Ca2ZnNSb (P4/mmm, No. 123) by r²SCAN -> lowest optical phonon at the zone centre (negative if imaginary) 43.30 cm⁻¹
Zr2AgAl (Pmm2, No. 25) by PET-MAD-S 1.6 (machine-learned potential) (remark: doubtful: it relaxed to a cell whose proportions differ from the given one's by over 8%) -> lowest optical phonon at the zone centre (negative if imaginary) 34.82 cm⁻¹
LaH2Br (R-3m, No. 166), pressure: 1.5 GPa by LDA -> lowest optical phonon at the zone centre (negative if imaginary) 44.81 cm⁻¹
ordered AlP0.25As0.5Sb0.25 (I-42m, No. 121) by r²SCAN -> lowest optical phonon at the zone centre (negative if imaginary) 97.66 cm⁻¹, mean lattice thermal conductivity at 300 K 41.00 W/(m K), lattice thermal conductivity across the c axis at 300 K 41.74 W/(m K), lattice thermal conductivity along the c axis at 300 K 39.52 W/(m K), mean lattice thermal conductivity at 300 K with a single isotope of each element 41.63 W/(m K)
AgBiF4 (P4/mmm, No. 123) by LDA -> lowest optical phonon at the zone centre (negative if imaginary) 73.99 cm⁻¹
C15 HfCr2 by SG4 -> lowest optical phonon at the zone centre (negative if imaginary) 164.8 cm⁻¹
chalcopyrite CuBSe2 by SOGGA11 -> lowest optical phonon at the zone centre (negative if imaginary) 59.47 cm⁻¹
Sc6O (P-31m), at 0.5 GPa by HSE06 -> lowest optical phonon at the zone centre (negative if imaginary) 145.0 cm⁻¹
Ca2SrHf2O7 (I4/mmm) by r²SCAN+D3(BJ) -> lowest optical phonon at the zone centre (negative if imaginary) -109.2 cm⁻¹, mean electronic relative permittivity 3.912, long-wavelength refractive index (mean over directions) 1.978, birefringence (extraordinary less ordinary index) 0.029
ordered ZnSe0.25S0.5Te0.25 (Cm, No. 8), +1.2% uniaxial strain parallel to [100] by HSE06 -> lowest optical phonon at the zone centre (negative if imaginary) 54.04 cm⁻¹
ordered AlP0.25As0.25Sb0.5 (P-4m2, No. 115) by PBEsol -> lowest optical phonon at the zone centre (negative if imaginary) 58.31 cm⁻¹
Pt6CdAg3 (Pm, No. 6), ε_biax = +2.25% in the (010) plane by PBEsol -> lowest optical phonon at the zone centre (negative if imaginary) 31.27 cm⁻¹
alpha-VIr (Cmmm), -1% uniaxial strain along [100] by SevenNet-l3i5 (machine-learned potential) (remark: doubtful: it relaxed to a cell whose proportions differ from the given one's by over 8%) -> lowest optical phonon at the zone centre (negative if imaginary) 35.89 cm⁻¹
Cs4AuHCl2 (P2/m, No. 10), under uniaxial strain of +1.5% in the [010] direction, other dimensions fixed by PBEsol -> lowest optical phonon at the zone centre (negative if imaginary) 24.05 cm⁻¹
CsMgAgTe2 (I-4m2) by r²SCAN -> lowest optical phonon at the zone centre (negative if imaginary) 41.99 cm⁻¹, mean lattice thermal conductivity at 300 K 0.729 W/(m K), lattice thermal conductivity across the c axis at 300 K 0.901 W/(m K), lattice thermal conductivity along the c axis at 300 K 0.385 W/(m K), mean lattice thermal conductivity at 300 K with a single isotope of each element 0.737 W/(m K)
Ta10ZrV (C2/m, No. 12) by PET-OMat-S (machine-learned potential) -> lowest optical phonon at the zone centre (negative if imaginary) 57.87 cm⁻¹